Calculated properties

compound	functional	remark	result
film of tetragonal BaTiO$_3$ (110) on Sc$_2$Se$_3$ (001)	r2SCAN+rVV10	-	work of separation 1.35 J/m²; shortest distance across 1.92 Å; interface dipole -0.423 eV
film of TaC (100) on KH (100)	r2SCAN+rVV10	this method failed a lab check: work of separation	work of separation 0.622 J/m²
Fm-3m Au(111) on F-43m SiC(110)	r2SCAN+rVV10	this method failed a lab check: work of separation	work of separation 2.25 J/m²
film of PaN (110) on In (110), coincidence cell 3	r2SCAN+rVV10	-	work of separation 1.58 J/m²; shortest distance across 2.77 Å; contact potential -1.24 eV
film of hexagonal GaN (10-10) on MgCl$_2$ (0001)	r2SCAN+rVV10	-	work of separation 0.282 J/m²; shortest distance across 3.32 Å; interface dipole 0.268 eV
film of Ag (100) on CrO$_2$ (100)	r2SCAN+rVV10	-	work of separation 1.52 J/m²; shortest distance across 2.13 Å; contact potential -2.20 eV
Pm-3n Mo3Si(100) on Im-3m V(100)	r2SCAN+rVV10	-	work of separation 5.14 J/m²; shortest distance across 2.50 Å; contact potential 0.200 eV
film of TiN (100) on BaBr$_2$ (001), coincidence cell 2	r2SCAN+rVV10	this method failed a lab check: work of separation	work of separation 0.437 J/m²
Fm-3m HfB12(100) on Fm-3m Cu(100), fit 3	r2SCAN+rVV10	-	work of separation 3.55 J/m²; shortest distance across 2.12 Å; contact potential 0.0111 eV
film of MgAu (110) on TiSi (001), coincidence cell 2	r2SCAN+rVV10	-	work of separation 1.95 J/m²; shortest distance across 2.46 Å; contact potential 0.146 eV
film of SrCl$_2$ (111) on rhombohedral Al$_2$O$_3$ (0001)	r2SCAN+rVV10	-	work of separation 0.765 J/m²; shortest distance across 2.33 Å; interface dipole -0.557 eV
film of LaZn (100) on TiSi (110), coincidence cell 2	r2SCAN+rVV10	-	work of separation 2.48 J/m²; shortest distance across 2.36 Å; contact potential -0.316 eV
film of Cu$_3$Sn (001) on RuO$_2$ (101)	r2SCAN+rVV10	-	work of separation 1.52 J/m²; shortest distance across 2.03 Å; contact potential -0.766 eV
film of Xe (100) on Lu$_2$Ti$_2$O$_7$ (100)	r2SCAN+rVV10	-	work of separation 0.211 J/m²; shortest distance across 3.31 Å; interface dipole -0.492 eV
film of Nb$_2$O$_5$ (100) on AlF$_3$ (0001)	r2SCAN+rVV10	-	work of separation 1.37 J/m²; shortest distance across 1.76 Å; interface dipole -1.85 eV
film of In (101) on NdMg$_2$ (111)	r2SCAN+rVV10	-	work of separation 2.23 J/m²; shortest distance across 2.91 Å; contact potential 0.626 eV
film of AlInAs$_2$ (100) [zincblende (110)] on CdP$_2$ (100)	r2SCAN+rVV10	-	work of separation 0.512 J/m²; shortest distance across 2.42 Å; interface dipole 0.420 eV
film of CuAlTe$_2$ (103) on CaSnF$_6$ (01-12)	r2SCAN+rVV10	-	work of separation 0.645 J/m²; shortest distance across 1.75 Å; interface dipole 1.15 eV
film of TaB$_2$ (0001) on BaSi$_2$O$_5$ (100)	r2SCAN+rVV10	this method failed a lab check: work of separation	work of separation 0.345 J/m²
film of CaO (100) on CdP$_2$ (100)	r2SCAN+rVV10	-	work of separation 0.571 J/m²; shortest distance across 2.26 Å; interface dipole -1.07 eV
film of BaMoO$_3$ (100) on VN (100)	r2SCAN+rVV10	-	work of separation 3.54 J/m²; shortest distance across 1.98 Å; contact potential -0.457 eV
R-3m SrSn2As2(0001) on Fm-3m Pt(111)	r2SCAN+rVV10	-	work of separation 2.24 J/m²; shortest distance across 2.52 Å; contact potential -2.08 eV
film of Nb (110) on YN (100)	r2SCAN+rVV10	this method failed a lab check: work of separation	work of separation 2.05 J/m²
film of monoclinic BiVO$_4$ (010) on SnSb$_2$Te$_4$ (0001)	r2SCAN+rVV10	-	work of separation 0.326 J/m²; shortest distance across 3.09 Å; interface dipole 0.375 eV
film of Nb (110) on MgMoO$_4$ (110)	r2SCAN+rVV10	this method failed a lab check: work of separation	work of separation 1.90 J/m²
film of TaN (10-10) (P-6m2) on Ni$_3$Se$_2$ (10-11), coincidence cell 2	r2SCAN+rVV10	-	work of separation 1.18 J/m²; shortest distance across 2.00 Å; contact potential 0.764 eV
film of MnPt (110) on cubic La (110)	r2SCAN+rVV10	-	work of separation 2.71 J/m²; shortest distance across 2.82 Å; contact potential 1.61 eV
film of cubic CdSe (110) on MnTiO$_3$ (10-14)	r2SCAN+rVV10	-	work of separation 0.626 J/m²; shortest distance across 2.23 Å; interface dipole 0.160 eV
film of Li (100) on NbSi$_2$ (10-10), coincidence cell 3	r2SCAN+rVV10	-	work of separation 2.23 J/m²; shortest distance across 2.39 Å; contact potential -1.40 eV
film of YP (100) on ThP (100)	r2SCAN+rVV10	-	work of separation 2.23 J/m²; shortest distance across 2.86 Å; contact potential 1.20 eV
film of HoHg (110) on Hf$_2$Ge (112), coincidence cell 2	r2SCAN+rVV10	-	work of separation 2.76 J/m²; shortest distance across 2.74 Å; contact potential 0.102 eV
film of TiC (100) on Ge$_2$Sb$_2$Te$_5$ (0001)	r2SCAN+rVV10	this method failed a lab check: work of separation	work of separation 0.448 J/m²